Computed values

Crystal  Symmetry  Case  Method  Remark  Calculated band gap [eV]  observed
orthorhombic As2CdPb  Aem2  -  LDA  -  0.0  -
TiSiCSn  P3m1  -  PBE  -  0.0  -
rhombohedral AlGaNP  R3m  2.5 GPa  r2SCAN  -  0.0  -
rhombohedral ClHfN  R-3m  (0001) plane strained biaxially by +2.4%, remaining dimensions unchanged  PBE  -  2.3  unstrained ClHfN (β, R-3m): band gap = 3.5 eV (indirect, approximate)
Ag2HfMoF12  Cmmm  -2% uniaxial strain along [010]  PBE0  doubtful: the step to a band edge, which was taken from another method's bands, may not hold here  1.4  -
TiTaSi4  C2/m  +0.5% biaxial strain in the (001) plane  PBEsol  -  0.0  -
ZrSnPtSe6  R3  -1.6% biaxial strain in the (0001) plane  HSE06@PBE  -  1.3  -
orthorhombic Mo4W3  Fmmm  (001) biaxial strain, ε = +0.8%  PBE  -  0.0  -
rhombohedral ordered Ge0.75Si0.25  R3m  -  HSE06  -  0.9  -
monoclinic GaInO6Sc2  Cm  -  SCAN  -  3.4  -
monoclinic Al7GaN4P4  Pm  -  HSE06  doubtful: the step to a band edge, which was taken from another method's bands, may not hold here  0.4  -
BaCaZr2O6  P4/mmm  -  HSE06@PBE  -  5.1  -